Calculated properties

Task: estimate the harmonic transition-state theory on RPBE//rev-vdW-DF2 result for the reaction Ir(C2H4)* → Ir* + C2H4* on Ir(111) precovered with 3.9 CO per nm² (1.03 nm² cell) (remark: DFT didn't follow the whole path).
Answer: log10 of the forward rate constant in s⁻¹ at 200 °C -6.5, log10 of the forward rate constant in s⁻¹ at 300 °C -3.3, log10 of the forward rate constant in s⁻¹ at 400 °C -1.0 and log10 of the reverse rate coefficient in s⁻¹ per surface site at 300 °C, for unit coverages of the reacting species 11.1